| compound | case | theory | remark | result |
|---|---|---|---|---|
| N2 adsorbed on α-cristobalite SiO2(101) with 4.9 single silanols per nm² | coverage 0.61 per nm², intact | r2SCAN+rVV10 | - | surface distortion energy 0.02 eV; adsorbate deformation energy 0.00 eV; interaction energy of the deformed adsorbate and surface -0.19 eV; non-local van der Waals contribution to the adsorption energy -0.09 eV; change in vibrational zero-point energy (ZPE) due to adsorption 0.02 eV; ω_max of the adsorbate (harmonic) 2428 cm^-1 |
| SiH2(NHtBu)2 adsorbed on Si(100)-(2×1), with one Cl on each dimer atom | non-dissociative adsorption, θ = 0.42 nm⁻² | r2SCAN+rVV10 | - | surface distortion energy 0.00 eV; adsorbate deformation energy 0.01 eV; interaction energy of the deformed adsorbate and surface -0.50 eV; non-local van der Waals contribution to the adsorption energy -0.38 eV |
| (1,3-cyclohexadiene)(methylcyclopentadienyl)iridium adsorbed on hydroxylated α-Al2O3(0001), with 15.3 bridging OH per nm² | non-dissociative adsorption, θ = 0.73 nm⁻² | r2SCAN+rVV10 | - | surface distortion energy 0.02 eV; adsorbate deformation energy 0.01 eV; interaction energy of the deformed adsorbate and surface -0.91 eV; non-local van der Waals contribution to the adsorption energy -0.51 eV |
| CO2 adsorbed on fluorinated monoclinic HfO2(-111), with 18.3 F per nm² | coverage 0.76 per nm², intact | r2SCAN+rVV10 | the surface is metastable, as it has a lower form | surface distortion energy 0.16 eV; adsorbate deformation energy 0.01 eV; interaction energy of the deformed adsorbate and surface -0.54 eV; non-local van der Waals contribution to the adsorption energy -0.20 eV; change in vibrational zero-point energy (ZPE) due to adsorption 0.03 eV; ω_max of the adsorbate (harmonic) 2422 cm^-1 |